Computed values

We ran HISS on Zn substituting for In close to the interface between amorphous Al₂O₃ and bixbyite In₂O₃(001) (located in bixbyite-type In₂O₃ at a distance of 3.9 Å from interface 1) (remark: one site in one model; a metastable level in HSE06; involves a charge at which the stack's own anions bond to each other; the same calculation in HSE06 missed its lab check) and found that its +1/0 transition level above the VBM of bixbyite In₂O₃ is 1.37 eV.